{"formula": "YCBr", "sg": "C2/m, No. 12", "case": "atomically thin sheet, 1 ML", "xc": "PBE+D3(BJ)", "cleavage energy [J/m2]": 0.3}
{"formula": "In6Te2Se3S", "sg": "Cm, No. 8", "xc": "SevenNet-l3i5+D3(BJ) (machine-learned potential)", "formation energy [eV/atom]": -0.4}
{"formula": "In4As3Sb", "sg": "I-42m, No. 121", "xc": "HSE", "computed band gap [eV]": 0.3}
{"formula": "HfVS4", "sg": "P2/m", "case": "sheet, 2 layers", "xc": "GGA-PBE", "net magnetic moment [μB/atom]": 0.2}
{"formula": "InAlN2", "sg": "I-42d, No. 122", "case": "(110) surface plane, thickness t = 9.9 Å", "xc": "MACE-MPA-0 (machine-learned potential)", "surface energy [J/m2]": 1.7}
{"formula": "antimony telluride", "sg": "Pnma, No. 62", "xc": "LDA", "computed smallest direct gap [eV]": 0.365}
{"formula": "Pd2SnGe", "sg": "Pmn2_1, No. 31", "case": "(100) surface plane, thickness t = 7.1 Å", "xc": "r²SCAN+rVV10", "work function [eV]": 4.5}
{"formula": "RuNiGeSi", "sg": "P21/m", "xc": "GGA-PBE", "density of states within about 0.2 eV of the Fermi level [states/eV per atom]": 0.376}